Simulation summary

formula; symmetry; system; theory; remark; result
hexagonal AuAg (11-20) surface; P-6m2, No. 187; t_film = 5.8 Å; PBE; -; density of states within about 0.2 eV of the Fermi level 0.368 states/eV per atom
tetragonal Na3Sn; I4/mmm, No. 139; -; PBEsol; -; "density of states within about 0.2 eV of the Fermi level 0.338 states/eV per atom; mean Fermi velocity 6.933 10⁵ m/s"
β-brass (CuZn); Pm-3m, No. 221; (110) surface plane, t_film = 6.3 Å; r2SCAN+D3(BJ); doubtful; density of states within about 0.2 eV of the Fermi level 0.294 states/eV per atom
Mg2Ag; -; slab cut parallel to the (001) plane, ~10 Å thick, outermost Mg replaced by Zn; r2SCAN; doubtful; density of states within about 0.2 eV of the Fermi level 0.280 states/eV per atom
MgO (magnesium oxide); -; slab cut parallel to the (001) plane, ~10 Å thick, outermost Mg replaced by Ni; PBEsol; -; "density of states within about 0.2 eV of the Fermi level 0.262 states/eV per atom; spin polarisation near the Fermi level -56.82 %; largest spin moment on one atom 1.356 μB"
LaB6; Pm-3m; (110) surface, 5.8 Å film; AM05; -; density of states within about 0.2 eV of the Fermi level 0.456 states/eV per atom
orthorhombic PtSn4 (001) surface; Ccce, No. 68; t_film = 9.6 Å; PBE; -; density of states within about 0.2 eV of the Fermi level 0.539 states/eV per atom
fcc copper (111) surface; -; t_film = 4.1 Å; PW91; -; density of states within about 0.2 eV of the Fermi level 0.351 states/eV per atom